First-principles data

## ZrTiS2Se2 [Cm]
r2SCAN+D3(BJ)-ATM results
remark: doubtful: it includes the strain energy of another functional's geometry
energy of mixing from ZrSSe and TiSSe in the P63mc structure: 21.78 meV/atom